Simulation summary

compound  space group  system  functional  remark  surface energy per unit area [J m-2]
(11̄0)-oriented triclinic SnZnCu₂TeSe₃ surface  P1  -  r²SCAN+rVV10  may be polar  0.57
(114)-oriented tetragonal Ag₃SiTe₄ surface  I4̄2m  -  r2SCAN meta-GGA  -  0.27
(010)-oriented monoclinic ZnNa₂SiO₄ surface  Pc  -  r2SCAN meta-GGA  -  0.69
Cd3V2O8  Pmc21  (010) surface  r2SCAN meta-GGA  perhaps lowered by a distortion  0.70
La3Ga5SnO14  P321  (10-12) surface  r2SCAN meta-GGA  -  1.44
(112)-oriented tetragonal ZnIr₂Ta surface  I4/mmm  -  r2SCAN meta-GGA  -  2.27
(010)-oriented monoclinic W₈YBa₇O₃₂ surface  C2  -  r2SCAN meta-GGA  -  0.42
MnV2O4  I41/amd  (110) surface  r2SCAN meta-GGA  -  1.41
CuGa5O8  F-43m  (111) surface  r2SCAN meta-GGA  -  1.04
(101)-oriented tetragonal Li₁₂Na₃CsGe₄O₁₆ surface  I4/m  -  r2SCAN meta-GGA  -  0.75
(101)-oriented tetragonal LaSiO surface  P4/nmm  -  r2SCAN meta-GGA  perhaps lowered by a distortion  0.18
Ti3GaC4  Pm-3m  (211) surface  r2SCAN meta-GGA  -  1.83
CaSbS2Br  Pnma  (100) surface  r²SCAN+rVV10  -  0.36
Sc5Sn3  P63/mcm  (0001) surface  r²SCAN+rVV10  -  1.33
Hg2CdSeS2  Cmc21  (110) surface  r2SCAN meta-GGA  -  0.22
(0001)-oriented hexagonal SnCu₃ surface  P6₃/mmc  -  r2SCAN meta-GGA  -  1.03